Simulation summary

crystal; symmetry; system; functional; remark; result
CdGe2SeTe2; P3m1, trigonal; -; rVV10; doubtful: the gap is so narrow that the bands may be inverted; hole effective mass (harmonic mean over directions) 0.341 m_e
AsSe2S3F; P1, triclinic; -; r2SCAN+D3(BJ); -; "hole effective mass (harmonic mean over directions) 0.631 m_e; Hill shear modulus 6.16 GPa; Hill Young's modulus EH 16.05 GPa; highest Gamma-point phonon wavenumber of the calculated cell 545.7 cm^-1; Poisson's ratio from the Hill-averaged bulk and shear moduli 0.303"
Be2SnZn2S5; Imm2, orthorhombic; -; MGGAC; -; hole effective mass (harmonic mean over directions) 0.634 m_e
Mg2Zn3S2Te3; R3m; -; GGA-PBEsol; -; "hole effective mass (harmonic mean over directions) 0.279 m_e; Hill shear modulus 18.84 GPa; Hill Young's modulus EH 50.22 GPa; C11 81.38 GPa; C12 35.53 GPa"
Sr2Ca2Mg2AsP3; Cm, monoclinic; -; HSE; -; "hole effective mass (harmonic mean over directions) 0.411 m_e; highest Gamma-point phonon wavenumber of the calculated cell 343.8 cm^-1; formation energy referenced to the Cmc21 phases of SrCaMgP2 and SrCaMgAs2 2.759 meV per atom"
Rb4TeHI; I4mm; -; PBEsol+D3(BJ); -; hole effective mass (harmonic mean over directions) 1.060 m_e
B2NP; P-4m2, tetragonal; +0.8% isotropic strain within the (001) plane; rev-vdW-DF2; -; hole effective mass (harmonic mean over directions) 0.291 m_e
Li2TlAsS4; I-42m; -; HSE; doubtful; hole effective mass (harmonic mean over directions) 0.707 m_e
Sr2CuInO3S; P4/nmm, tetragonal; -; r2SCAN+D3(BJ)-ATM; -; hole effective mass (harmonic mean over directions) 1.154 m_e
AcScTeO6; P312; -; PBEsol+D3(BJ); -; "hole effective mass (harmonic mean over directions) 1.667 m_e; Hill shear modulus 52.09 GPa; Hill Young's modulus EH 137.8 GPa; C11 229.0 GPa; C12 116.9 GPa"
Li2CdTiO4; I-4; -; MS-PBEl; -; hole effective mass (harmonic mean over directions) 2.562 m_e
Mg2AgInTe4; I-42m, tetragonal; -; GGA-PBEsol; -; "hole effective mass (harmonic mean over directions) 0.258 m_e; Hill shear modulus 12.56 GPa; Hill Young's modulus EH 34.07 GPa; C11 50.35 GPa; C12 35.37 GPa"